Computed values

ScCu6Si2 (space group P4/mmm) by r²SCAN → imaginary part of the dielectric constant due to interband transitions at 0.5 eV 99, imaginary part of the dielectric constant due to interband transitions at 0.75 eV 42, imaginary part of the dielectric constant due to interband transitions at 1 eV 32, imaginary part of the dielectric constant due to interband transitions at 1.25 eV 24, imaginary part of the dielectric constant due to interband transitions at 1.5 eV 17, imaginary part of the dielectric constant due to interband transitions at 2 eV 9.8
Hf2MoAl3 (space group R-3m) by r²SCAN → imaginary part of the dielectric constant due to interband transitions at 3 eV 17, imaginary part of the dielectric constant due to interband transitions at 5 eV 7.1
orthorhombic SnCuZr (space group No. 62) by r²SCAN → imaginary part of the dielectric constant due to interband transitions at 0.5 eV 36, imaginary part of the dielectric constant due to interband transitions at 0.75 eV 29, imaginary part of the dielectric constant due to interband transitions at 1 eV 24, imaginary part of the dielectric constant due to interband transitions at 1.25 eV 19, imaginary part of the dielectric constant due to interband transitions at 1.5 eV 19, imaginary part of the dielectric constant due to interband transitions at 2 eV 16
tetragonal Pt4Sr2SbAs3 (space group No. 115) by r²SCAN → imaginary part of the dielectric constant due to interband transitions at 0.5 eV 75, imaginary part of the dielectric constant due to interband transitions at 0.75 eV 32, imaginary part of the dielectric constant due to interband transitions at 1 eV 24, imaginary part of the dielectric constant due to interband transitions at 1.25 eV 24, imaginary part of the dielectric constant due to interband transitions at 1.5 eV 20, imaginary part of the dielectric constant due to interband transitions at 2 eV 11